Ru(0001) with its terrace covered by 8.9 F per nm², etch step *RuF4 + *F → RuF5(g) (the Ru is an adatom, and takes F from the terrace), surface area of 1.01 nm² per cell by r²SCAN+rVV10 => ruthenium-fluorine distance in the transition-state geometry, for the bond that forms 2.59 Å, length of the shortest of 3 scissile Ru-F bonds in the transition-state geometry 2.22 Å, length of the longest of 3 scissile Ru-F bonds in the transition-state geometry 3.44 Å, lower limit of the imaginary vibrational frequency at the transition state 135 cm⁻¹